Computed values

Formula; Space group; System; Functional; Remark; Electron band mass [m_0]
BeTlSbCl6; P3, #143; free-standing 2D crystal, 2 monolayers; r2SCAN+rVV10; -; 6.62
W2Mo3S9Se; Cm; sheet, 1 layer; HISS+SOC; -; 0.33
ordered AgZnAl0.25Ga0.75Te3; P1, #1; -; r2SCAN+D4+SOC; -; 0.09
NaAg3ZrSe4; P-43m, #215; -; GGA-PBEsol; -; 0.25
AgAl3As2Te2; P-4m2, #115; -; HISS; -; 0.37
B4P2AsSb; R3m, #160; -; r2SCAN+D4; -; 0.31
TeSe3O8; Pm, #6; -; rev-vdW-DF2; doubtful; 1.94
ordered PtI0.75Br2.25; P1, #1; -; r²SCAN; -; 0.55
Cu2CrSe4; P-42m, #111; -; HSE; doubtful; 3.05
Ba6PtS5; C2/m, #12; -; rev-vdW-DF2; doubtful; 1.13
Ti4Au4Al3Tl; P-43m; -; r²SCAN; -; 0.76
Cs2TeO4; I4/mmm, #139; -; r²SCAN; -; 0.73